First-principles data

Q: What does DFT (r2SCAN) give for NH<sub>4</sub>NaLi<sub>2</sub>(SO<sub>4</sub>)<sub>2</sub> (C2, #5)?
A: The m<sub>e</sub>* is 0.61 m_0.

Task: estimate the r2SCAN+rVV10 result for Fr<sub>2</sub>NaHoCl<sub>6</sub> (Fm-3m, #225).
Answer: m<sub>e</sub>* 1.60 m_0

Q: What does DFT (r2SCAN) give for La3NiSiS7 (P1)?
A: The m<sub>e</sub>* is 19.00 m_0.

Q: What does DFT (r2SCAN) give for RbCuHfSe<sub>2</sub>S (Cmcm, #63)?
A: The m<sub>e</sub>* is 0.62 m_0.

Task: estimate the r2SCAN+rVV10 result for Cs<sub>4</sub>GeSiS<sub>6</sub> (Cm, #8).
Answer: m<sub>e</sub>* 2.40 m_0

Q: What does r2SCAN+U give for Rb3CoO3 (P63/m)?
A: The m<sub>e</sub>* is 0.59 m_0.

Q: What does r2SCAN+rVV10 give for BaPtS2 (Cmcm)?
A: The m<sub>e</sub>* is 0.64 m_0.

Q: What does DFT (r2SCAN) give for SrCaZn2F8 (I-4)?
A: The m<sub>e</sub>* is 0.58 m_0.

Q: What does DFT (r2SCAN) give for NaRhF6 (C2/m, monoclinic)?
A: The m<sub>e</sub>* is 10.00 m_0.

Task: estimate the DFT (r2SCAN) result for LiTaO3 (Cmcm).
Answer: m<sub>e</sub>* 0.57 m_0

Q: What does r2SCAN+rVV10 give for C24H38Si2 (P-1)?
A: The m<sub>e</sub>* is 5.30 m_0.

Q: What does r2SCAN+U give for Ba<sub>3</sub>Sn<sub>2</sub>MoO<sub>9</sub> (C2/m, #12)?
A: The m<sub>e</sub>* is 3.10 m_0.

Task: estimate the DFT (r2SCAN) result for Li<sub>2</sub>Pd<sub>3</sub>O<sub>4</sub> (Immm, #71).
Answer: m<sub>e</sub>* 1.60 m_0

Q: What does r2SCAN+rVV10 give for TlDyS<sub>2</sub> (R-3m, #166)?
A: The m<sub>e</sub>* is 1.00 m_0.

Task: estimate the r2SCAN+rVV10 result for NaVO<sub>2</sub>(IO<sub>3</sub>)<sub>2</sub>·H<sub>2</sub>O (P2<sub>1</sub>, #4).
Answer: m<sub>e</sub>* 5.00 m_0

Q: What does r2SCAN+U give for Bi<sub>2</sub>CoMnO<sub>6</sub> (C2/c, #15)?
A: The m<sub>e</sub>* is 0.65 m_0.

Task: estimate the r2SCAN+U result for SrGd2Co2O7 (P21).
Answer: m<sub>e</sub>* 12.00 m_0

Q: What does DFT (r2SCAN) give for RbAlSiO<sub>4</sub> (P6<sub>3</sub>, #173)?
A: The m<sub>e</sub>* is 0.48 m_0.

Q: What does r2SCAN+rVV10 give for C<sub>18</sub>H<sub>18</sub>N<sub>2</sub>O (P-1, #2)?
A: The m<sub>e</sub>* is 4.60 m_0.

Q: What does DFT (r2SCAN) give for MgScInS<sub>4</sub> (Imma, #74)?
A: The m<sub>e</sub>* is 0.26 m_0.

Q: What does DFT (r2SCAN) give for AgRuO<sub>4</sub> (P-1, #2)?
A: The m<sub>e</sub>* is 3.10 m_0.

Q: What does r2SCAN+rVV10 give for Rb<sub>2</sub>Zn<sub>3</sub>Se<sub>4</sub> (Ibam, #72)?
A: The m<sub>e</sub>* is 0.22 m_0.

Q: What does r2SCAN+rVV10 give for K<sub>2</sub>Pt(OH)<sub>6</sub> (P-3, #147)?
A: The m<sub>e</sub>* is 2.30 m_0.

Task: estimate the r2SCAN+rVV10 result for C2H4N4O2S2 (P21/c).
Answer: m<sub>e</sub>* 8.40 m_0